Computed values

rVV10 gives Sn2H7N3O2 in P-1 a m_e* of 1.03 m₀.
mBJ gives ordered Ba1.5Sr0.5GeO4 in Amm2 (+4.5% shear strain between [100] and [010]) a harmonic mean of the directional hole effective masses of 2.177 m₀.
GW (G0W0 from r2SCAN) predicts that Sr2FeAsO6 in I4/m (spins alternating (001) planes) (remark: doubtful: differences from other cells or methods may come from unequal k-meshes, smearings or other settings) has a theoretical electronic band gap of 2.83 eV.
mBJ predicts that Ga2AlN2P in Imm2 has a m_e* of 0.24 m₀.